crystal; system; method; remark; result
(0001) slab in vacuum with 4 cation layers cleaved from bulk wurtzite ZnO (space group P6_3mc); 2×2 cell, with 1 × (O²⁻ added on the positive face and O²⁻ taken off on the negative face) per 36 Å² cell; r²SCAN+rVV10; not checked against measurements; "mean d(M–O_3c) at the P⁺ surface 1.98 Å; mean net Bader charge of O coordinated to 3 metal atoms at the positive polar face -1.18 e; mean d(M–O_4c) at the P⁺ surface 1.99 Å; mean net Bader charge of O coordinated to 4 metal atoms at the positive polar face -1.26 e"
a free-standing (111) film of 8 cation layers cut from cubic (Fm-3m) ZrO2; bare, held to its symmetry; r²SCAN+rVV10; "not checked against measurements; keeps its phase only while its symmetry is held"; "avg. bond length of surface O (CN = 3) 2.22 Å; mean net Bader charge of surface O coordinated to 3 metal atoms -1.35 e; avg. bond length of surface O (CN = 4) 2.19 Å; mean net Bader charge of surface O coordinated to 4 metal atoms -1.35 e"
unsupported (101) nanosheet comprising 5 cationic layers of t-Hf0.5Zr0.5O2 (P42/nmc); indexed using lattice parameters 3.6, 3.6 and 5.2 Å, alternating planes of hafnium and zirconium, uptake of 3 H2O per 45 Å² cell on each face; r²SCAN+rVV10; "not checked against measurements; it may have no barrier to the lower form; sensitive to the arrangement of H; only metastable"; "mean d(M–O_3c) on the higher-E_vac face 2.12 Å; mean atoms-in-molecules (AIM) charge per O atom bonded to 3 cations at the face whose vacuum level lies higher -1.32 e; mean d(M–O_4c) on the higher-E_vac face 2.24 Å; mean atoms-in-molecules (AIM) charge per O atom bonded to 4 cations at the face whose vacuum level lies higher -1.32 e; mean bond length of OH with 1 nearest-neighbour cation at the face of higher vacuum energy 2.08 Å; mean q_Bader of OH bound to 1 cation (face with higher E_vac) -0.69 e"
freestanding (111)-oriented HfO2 thin film 5 cation layers thick, cut from the ferroelectric orthorhombic Pca2_1 phase; top and bottom surfaces each with 6 adsorbed H2O per 45 Å² cell, polar direction c; r²SCAN+rVV10; not checked against measurements; "avg. O bond length (O CN = 3, negative polar face) 2.10 Å; mean net atomic charge from Bader analysis for oxygen bonded to 3 cations on the face at the negative end of the polarisation -1.31 e; avg. O bond length (O CN = 4, negative polar face) 2.17 Å; mean net atomic charge from Bader analysis for oxygen bonded to 4 cations on the face at the negative end of the polarisation -1.34 e; average cation–OH bond length for 1-fold coordinated OH on the negative polar surface 2.08 Å; average QTAIM charge of OH with 1 cation neighbor at the surface with negative polarization charge -0.66 e"